Simulation summary

corundum (aluminium oxide), complex of N incorporated on the O sublattice and C incorporated on the O sublattice, charge-state-specific ground-state geometry
functional: HSE06
remark: the supercell may bias an open shell's anisotropy; not checked against measurements
dE_f/dε for biaxial strain in the (001) plane, tension positive, q = 0: -212 meV/%
strain derivative of the defect formation energy for uniaxial stress along [100] (tensile strain positive), charge state 0, minimum over defect orientations: -100 meV/%
strain sensitivity of the defect formation energy under [100] uniaxial tensile stress, signed maximum over orientations (q = 0): -46 meV/%

reaction AlI3* → AlI2* + I* on Al-terminated γ-TiAl(110) precovered with 3.7 CH3CH(CH3)O per nm², slab area 1.37 × 10⁻¹⁴ cm² per cell
functional: harmonic transition-state theory on r2SCAN+rVV10//rev-vdW-DF2
remark: the same calculation in rev-vdW-DF2 missed its lab check on clean surfaces' barriers; the surface itself rearranges; the layer rearranges into a higher form than its reference, and a lower one may exist; it may split as it lands; the saddle has no imaginary mode on a rigid slab; the search may have missed a lower arrangement of the layer; the barrier may be too low, as DFT didn't follow the whole path; an earlier saddle may be higher; the slab's lower magnetic state isn't used; may be too fast, as any rise to the separated fragments isn't counted
log10 of the forward rate coefficient in s⁻¹ at 200 °C: 9.6
log10 of the forward rate coefficient in s⁻¹ at 300 °C: 10.1
log10 of the forward rate coefficient in s⁻¹ at 400 °C: 10.4

hydroxylated wurtzite ZnO(10-10), with 3.0 terminal OH, 3.0 bridging OH and 3.0 H2O per nm², surface O atom (bonded to Zn, and to Si of the adsorbate; accepting an H bond from O; 0.1 Å below the adsorbate-free surface's top heavy atom) beside the adsorbed product of the step O-H* + SiH(NMe2)3 → O-SiH(NMe2)2* + HNMe2, coverage 0.75 per nm²
functional: PBEsol ΔSCF on r2SCAN+rVV10 geometries
remark: its lab check passed, but had no case like this; the product may have lower forms
BE(O 1s) relative to E_vac of the surface prior to adsorption (single-line experimental calibration): 535.19 eV
O 1s BE shift from the substrate signal: 0.14 eV

gaseous W(tBu)F5, name: (tert-butyl)pentafluorotungsten
functional: binary-encounter-Bethe (BEB) theory on G0W0 levels//ωB97X-D3(BJ)
remark: not checked against measurements
total EI cross section (100 eV): 20.8 Å²
total EI cross section (200 eV): 17.9 Å²
total EI cross section (500 eV): 11.3 Å²
total EI cross section (1000 eV): 7.03 Å²

gaseous C2F5COF, name: pentafluoropropionyl fluoride
functional: binary-encounter-Bethe (BEB) theory on G0W0 levels//ωB97X-D3(BJ)
remark: this method missed its lab check
peak value of the total electron ionisation cross-section Q_ion: 12.3 Å²

Ni2Al3 (P-3m1), Sn incorporated on the Al sublattice, most favorable crystallographically distinct site, rich conditions limited only by the pure elements or spontaneous vacancies, no other intermetallics or compounds included
functional: PBEsol on r2SCAN geometries
remark: not checked against measurements
Sn impurity formation energy in the Ni-rich limit, referenced to bulk Sn: -0.42 eV
Sn impurity formation energy in the Al-rich limit, referenced to bulk Sn: 0.61 eV

3-atom Nb cluster on the Ag(111) surface, lowest-lying isomer found, unreacted with the support
functional: r2SCAN+rVV10
remark: this method missed its lab check
island binding energy per atom with respect to well-separated adatoms (> 0 if bound): 1.81 eV
energy to remove one atom from the cluster as an isolated adatom: 2.58 eV
energy per atom relative to the bulk metal: 2.39 eV
cluster binding energy per atom with respect to atoms in vacuum (> 0 if bound): 4.37 eV

the gas-phase protolysis RuF5 + CH3OH → Ru(CH3O)F4 + HF
functional: PW6B95-D3(BJ)//ωB97X-D3(BJ)
remark: the same calculation in ωB97M-V missed its lab check on transition metals' reaction enthalpies
molar reaction enthalpy Δ_rH at T = 298 K: -75.5 kJ/mol